First-principles data

[HSE06] K2LaHoS4 (P2/m, #10) (remark: 4f levels left out): theoretical smallest direct gap = 3.31 eV
[HSE06] C11H14N2OS (P-1, #2): theoretical smallest direct gap = 4.15 eV, theoretical band gap with SOC = 4.12 eV
[HSE06] BaCa2AgF8 (P-1, #2): theoretical smallest direct gap = 3.18 eV
[HSE06] AgCuI2Br6 (P-1, #2): theoretical smallest direct gap = 0.69 eV
[HSE06] Sr2CeThN4 (P2/m, #10): theoretical smallest direct gap = 1.81 eV, theoretical band gap with SOC = 1.52 eV, theoretical E_g^dir (with SOC) = 1.52 eV
[r2SCAN+rVV10] CsKLiI3 (Cmcm): theoretical smallest direct gap = 4.54 eV, theoretical band gap with SOC = 4.26 eV
[HSE06] CaCrO2Br (C2/m, #12): theoretical smallest direct gap = 4.00 eV
[r2SCAN+U] Ba3Ti3O8 (P-1, #2): theoretical smallest direct gap = 0.54 eV
[HSE06] CuGaCr4S8 (F-43m): theoretical smallest direct gap = 1.63 eV
[GW (G₀W₀@r2SCAN)] ordered In1.5Ga0.5O3 (Cmc21, #36): theoretical smallest direct gap = 2.46 eV, quasiparticle renormalization factor Z at the VBM = 0.76, quasi-particle pole strength at the conduction band bottom = 0.83, theoretical band gap with SOC = 2.47 eV, theoretical E_g^dir (with SOC) = 2.47 eV
[HSE06] FrRb4Au5 (P4/mmm, #123): theoretical smallest direct gap = 1.75 eV, theoretical band gap with SOC = 0.43 eV, theoretical E_g^dir (with SOC) = 1.35 eV
[GW (G₀W₀@HSE06)] B6C (R-3m, #166): theoretical smallest direct gap = 0.36 eV, quasiparticle renormalization factor Z at the VBM = 0.78, quasi-particle pole strength at the conduction band bottom = 0.78
[HSE06] CeAg2CuCl8 (P-1, #2): theoretical smallest direct gap = 1.61 eV
[HSE06] CaBi7Ti6O24 (P1, #1): theoretical smallest direct gap = 1.47 eV, theoretical band gap with SOC = 0.85 eV
[r2SCAN] SrBePaN3 (P21/m, #11): theoretical smallest direct gap = 2.54 eV, theoretical band gap with SOC = 1.96 eV
[HSE06] C16H12BrNO2 (P-1, #2): theoretical smallest direct gap = 3.79 eV, theoretical band gap with SOC = 3.74 eV